Simulation summary

We ran r2SCAN+rVV10 on a rearranged form of bare C54-TiSi2(001), after adsorbing 11.5 H per nm² (1.57 nm² supercell) (remark: a rebuilt layer, which a real surface needn't reach; from a provisional projection) and found that its mean ICOHP of the intact back bonds to Si, Ti before the modification (surface Si bonded to 2 H of the added atoms) is -2.57 eV and its mean ICOHP of the intact back bonds to Si, Ti after the modification (surface Si bonded to 2 H of the added atoms) is -1.88 eV.